DFT results

* monoclinic Sn$_2$Ca$_4$SeS$_7$ (Pm): HSE06 volume 23 Å³/atom
* trigonal Zr$_3$SSe$_5$ (P3m1), (0001) biaxial strain, ε$_∥$ = +2%, ε$_⊥$ = 0: r2SCAN+D3(BJ) mean NN distance 2.678 angstrom, min. Zr–1NN distance 2.587 angstrom, largest Zr–ligand distance in the first coordination shell 2.718 angstrom